freestanding Hf0.5Zr0.5O2 membrane with (111) faces and 10 cation layers, derived from the polar oIII polymorph (Pca2_1), P ∥ c, alternating Hf/Zr planes, 4 H2O(ads) per face and 1 H⁺ moved (P+ face → P− face) per 45 Å²
functional: LDA on r2SCAN+rVV10 geometries
remark: not checked against measurements
specific surface energy (mean of both faces, relative to the crystal and free H2O at 0 K): -0.74 J/m²
E_rel w.r.t. monoclinic P21/c bulk and H2O(g) at 0 K: -60.9 meV per cation
ΔE_bulk of the parent phase relative to the m-phase (P21/c): 43.3 meV per cation
change in total energy per cell when the adsorbate-free film takes up H2O (negative if stabilizing): -14.051 eV

antipolar Pbca ZrO2 (100) slab in vacuum (6 cation layers), 10.1 × 5.3 × 5.1 Å cell setting, -1.5% equibiaxial strain, adsorbate-free
functional: HSE06 on r2SCAN+rVV10 geometries
remark: not checked against measurements; it may have no barrier to the lower form; only metastable
specific surface energy (mean of both faces, relative to the equally strained crystal): 1.83 J/m²
E_rel (ref. bulk m-phase, P21/c, at zero strain): 566.1 meV per cation
vacuum-level difference ΔE_vac between the two sides (absolute value): 0.00 eV